Computed values

1. In8P4As3Sb [#8], tin atom occupying an indium lattice site (site 7 of 8), 1 in 16: TM (remark: doubtful: it includes the strain energy of another functional's geometry) substitution energy 0.79 eV
2. D022 vanadium trialuminide, lithium atom occupying a vanadium lattice site, 1 in 9: optB88-vdW (remark: doubtful: it includes the strain energy of another functional's geometry) substitution energy 1.10 eV
3. In2AlN3 [P63mc], Ge substituting for Al, 1 in 8: MACE-MPA-0 (machine-learned potential) substitution energy 2.42 eV
4. NdNi2P2 [#139], calcium atom occupying a neodymium lattice site, 1 in 5: r2SCAN meta-GGA (remark: doubtful: it includes the strain energy of another functional's geometry) substitution energy 0.63 eV
5. CrB-type nickel monoboride, sulfur atom occupying a boron lattice site, 1 in 12: r2SCAN+rVV10 substitution energy 2.88 eV
6. Ti6IrBi [Pm-3], Ni substituting for Ir, 1 in 4: DFT (PBEsol) substitution energy 1.55 eV
7. SrCuF4 [#140], sulfur atom occupying a fluorine lattice site, 1 in 16: SevenNet-l3i5 (machine-learned potential) substitution energy 4.47 eV
8. LiInPb2O6 [#146], mercury atom occupying an indium lattice site, 1 in 4: HSE06 hybrid DFT (remark: doubtful: it includes the strain energy of another functional's geometry) substitution energy 5.48 eV
9. orthorhombic ZnGeN2 [Pna21], Au substituting for Zn, 1 in 8: MS0 (remark: doubtful: it includes the strain energy of another functional's geometry) substitution energy 4.18 eV
10. In4AlAsSb4 [#44], phosphorus atom occupying an antimony lattice site (site 2 of 4), 1 in 12: SOGGA11 (remark: doubtful: it includes the strain energy of another functional's geometry) substitution energy -0.48 eV
11. HfNb2Al2 [#127], mercury atom occupying an aluminum lattice site, 1 in 12: PET-MAD-S 1.6 (machine-learned potential) substitution energy 1.50 eV
12. H4CdCN2OCl2 [#2], bromine atom occupying a chlorine lattice site (2-fold site), 1 in 8: PBEsol+D3 substitution energy 0.26 eV
13. magnesium orthosilicate [#36], carbon atom occupying an oxygen lattice site (site 1 of 4), 1 in 24: r2SCAN+D3(BJ) substitution energy 8.63 eV
14. rhombohedral barium titanate [#160], magnesium atom occupying a barium lattice site, 1 in 9: SevenNet-0 (machine-learned potential) substitution energy 2.51 eV
15. IrMoO5 [#38], tantalum atom occupying an iridium lattice site, 1 in 4: HSE06 hybrid DFT (remark: doubtful: the cells may differ in a second way, such as a distortion that only some of them made, so their differences needn't come from the stated change) substitution energy -8.34 eV
16. A15 Ti3Pd, platinum atom occupying a palladium lattice site, 1 in 8: PET-MAD-S 1.6 (machine-learned potential) substitution energy -1.35 eV
17. IrNi6Cu [#123], platinum atom occupying a nickel lattice site (next to 4 Ir and 8 Ni), 1 in 24: SevenNet-0 (machine-learned potential) substitution energy 0.24 eV
18. Y5Ir2Ga [#69], tin atom occupying a gallium lattice site, 1 in 4: BEEF-vdW (remark: doubtful: it includes the strain energy of another functional's geometry) substitution energy -0.48 eV
19. ScFeGe [#129], cobalt atom occupying an iron lattice site, 1 in 8: DFT (PBEsol) substitution energy -0.33 eV
20. A15 Nb3Ir, cadmium atom occupying a niobium lattice site, 1 in 24: r2SCAN meta-GGA (remark: doubtful) substitution energy 1.54 eV
21. La3Fe2Sn7 [#10], barium atom occupying a lanthanum lattice site (next to 4 Fe and 10 Sn), 1 in 6: DFT (PBEsol) substitution energy 0.70 eV
22. rhombohedral lanthanum gallate, chromium atom occupying a gallium lattice site, 1 in 8: r2SCAN meta-GGA substitution energy -1.07 eV
23. B2 RhAl [Pm-3m], Nb substituting for Al, 1 in 16: r2SCAN meta-GGA substitution energy 2.26 eV
24. Hf4C2SbAs [#187], titanium atom occupying a hafnium lattice site (site 1 of 2), 1 in 16: rev-vdW-DF2 (remark: doubtful: it includes the strain energy of another functional's geometry) substitution energy 0.29 eV
25. ZrV2O7 [Pa-3], W substituting for Zr, 1 in 4: DFT (PBEsol) (remark: doubtful) substitution energy 4.02 eV
26. tetragonal Ru2Ge3, technetium atom occupying a ruthenium lattice site (site 1 of 3), 1 in 16: HSE06 hybrid DFT (remark: doubtful: it includes the strain energy of another functional's geometry) substitution energy 1.23 eV
27. stannite copper cadmium tin selenide [#121], lead atom occupying a copper lattice site, 1 in 8: DFT-LDA (remark: doubtful: it includes the strain energy of another functional's geometry) substitution energy 1.18 eV
28. stannite-type Cu2HgSiTe4, antimony atom occupying a tellurium lattice site, 1 in 16: HSE06 hybrid DFT (remark: doubtful: it includes the strain energy of another functional's geometry) substitution energy 1.17 eV
29. Mg2VNi9 [P4/mmm], Ta substituting for V, 1 in 4: GAM (remark: doubtful: it includes the strain energy of another functional's geometry) substitution energy -0.48 eV
30. cubic ceria, potassium atom occupying a cerium lattice site, 1 in 8: r2SCAN meta-GGA substitution energy 13.18 eV
31. NaCd4As3 [R-3m], In substituting for Cd (4-fold site), 1 in 16: HSE06 hybrid DFT substitution energy 0.42 eV
32. tribarium tungstate [#12], arsenic atom occupying an oxygen lattice site (3-fold site), 1 in 24: r2SCAN+D3(BJ)-ATM (remark: doubtful: it includes the strain energy of another functional's geometry) substitution energy 5.35 eV